First-principles data

Calculations on S at a substitutional site paired with an interstitial O atom in silicon-I (charge +1, spin 1/2, about C1 symmetry, nucleus: S with 3 Si at 2.26 to 2.36 Å, part of the defect, 2.93 Å from the atom with the most spin) with HSE06 yield a ³³S nuclear quadrupole coupling constant of 15.1 MHz, an asymmetry of the EFG tensor of 0.49, a Voronoi atomic spin population ρ of 0.062 electrons, a PAW-sphere s spin population of the atom of 0.024 electrons, a p contribution to the site's PAW-sphere spin magnetisation of 0.011 electrons and an integrated d spin density inside the atomic PAW sphere of 0.003 electrons.
Calculations on protonation of adsorbed acac by H2O* to form Hacac* and OH* on Ru(10-11) (Hacac: acetylacetone (enol), acac: acetylacetonate) with RPBE//rev-vdW-DF2 (remark: not checked against measurements) yield a reaction energy at infinite separation of the adsorbed species of 0.20 eV.
With rev-vdW-DF2//r²SCAN+rVV10, we obtain for the reaction O-H* + WF6 → O-WF5* + HF (first ligand exchange) on hydroxylated wurtzite ZnO(0001), with 5.6 bridging OH per nm² (1.08 nm² cell) (remark: r2SCAN+rVV10 missed its lab check on barriers; a higher saddle may lie on the way; a more strongly bound state lies off this path; other bonds change too; the polar slab has an unscreened field) an activation energy from the adsorbed state of 1.57 eV.
With harmonic transition-state theory on r²SCAN+rVV10//rev-vdW-DF2, we obtain for the F-transfer step from adsorbed MoOF2 to the Mo(110) surface, MoOF2* → MoOF* + F* (remark: the same calculation in rev-vdW-DF2 missed its lab check on barriers) a log10 k_fwd (s⁻¹) at 200 °C of 7.7, a log10 k_fwd (s⁻¹) at 300 °C of 8.6, a log10 k_fwd (s⁻¹) at 400 °C of 9.2 and a log10 of the backward rate constant in site⁻¹ s⁻¹ at 300 °C and unit coverages of 5.3.
With PBEsol, we obtain for polar orthorhombic (Pca21) ZrO2 (single-domain (101) epitaxial film at +2% in-plane biaxial strain, 1 ∥ long axis, 3 ∥ polarization defined relative to the fluorite phase) (remark: not checked against measurements) an elastic tensor component C11 of 305 GPa, an elastic tensor component C22 of 373 GPa, an elastic tensor component C33 of 358 GPa, an elastic tensor component C23 of 115 GPa, an elastic tensor component C13 of 88 GPa and an elastic tensor component C12 of 105 GPa.
Calculations on an In atom (neighbours O at 2.04, 2.05, 2.23, 2.28, 2.40 and 2.48 Å; nearest metal Ga at 3.27 Å; 5.2 Å from the defect) at an O vacancy (charge +1; the missing O was bonded to 1 In and 2 Ga; nearest metals In at 2.0 Å, Ga at 2.0 Å, Ga at 3.1 Å, Ga at 3.1 Å and Ga at 3.5 Å) in amorphous indium-gallium oxide (1:5 In:Ga) with HSE06 on r²SCAN geometries (remark: a learned potential made the glass; this form is never the stable one in HSE06) yield an integrated s spin density within the atom's PAW sphere of 0.003 electrons, a p spin population ρ_p inside the atom's PAW sphere of 0.001 electrons and an on-site d spin population (PAW sphere) of 0.001 electrons.
Calculations on the reactant complex of the gas-phase oxidative addition Pt(CH3)2(cod) + HCl → PtH(CH3)2(cod)Cl (singlet; cod: 1,5-cyclooctadiene) with PBE0-D3(BJ)//ωB97X-D3(BJ) (remark: not checked against measurements) yield a H(298 K) − ΣH(free reactants, 298 K) of -31.9 kJ mol⁻¹.
With transition-state theory with Eckart tunneling on ωB97M-V//ωB97X-D3(BJ), we obtain for HfCl4 + Si2H6 → Hf(SiH3)Cl3 + SiH3Cl (silylation, gas phase) (remark: not checked against measurements) a log10 of the high-pressure-limit rate constant (cm³ molecule⁻¹ s⁻¹) at 100 °C of -36.2, a log10 of the high-pressure-limit rate constant (cm³ molecule⁻¹ s⁻¹) at 200 °C of -31.5, a log10 of the high-pressure-limit rate constant (cm³ molecule⁻¹ s⁻¹) at 300 °C of -28.5 and a log10 of the high-pressure-limit rate constant (cm³ molecule⁻¹ s⁻¹) at 400 °C of -26.3.
With B2GP-PLYP-D3(BJ)//ωB97X-D3(BJ), we obtain for the AsO + I⁺ + 2e⁻ channel in the electron ionization of gas-phase AsOI (remark: not checked against measurements) a minimum energy thermochemically required for the reaction at 0 K of 12.43 eV.
With harmonic transition-state theory on rev-vdW-DF2, we obtain for CH3CH2CH2CH3* → CH3CH2CH2CH2* + H* on the Si-terminated Mo3Si(110) surface (remark: this method missed its lab check on barriers; the barrier may be too low, as DFT didn't follow the whole path) a log10 k_fwd (s⁻¹) at 200 °C of 1.2, a log10 k_fwd (s⁻¹) at 300 °C of 3.0, a log10 k_fwd (s⁻¹) at 400 °C of 4.3, a log10 of the backward rate constant in site⁻¹ s⁻¹ at 300 °C and unit coverages of 4.5 and a log10 of the reactive sticking probability at 300 °C of -9.4.
With r²SCAN+rVV10, we obtain for the reaction In-O + H2O → In-OH + H-O of one molecule with one In-O bond in InGaZnO4 glass (at one 2.09 Å bond picked as typical, with the attacked In bonded to 5 O, and the leaving O to 1 Ga, 1 Zn and 1 In at angles of 102° and 137° to the bond) (remark: a learned potential made the glass; other bonds change too) a change in zero-point energy on forming the prereaction complex from the gas-phase molecule and the empty glass of 0.12 eV.
Calculations on the gas-phase ion-pair formation e⁻ + BMe2(SiCl3) → BMe2⁺ + SiCl3⁻ + e⁻ with CCSD(T)//ωB97X-D3(BJ) (remark: not checked against measurements) yield a minimum energy thermochemically required for the reaction at 0 K of 7.02 eV.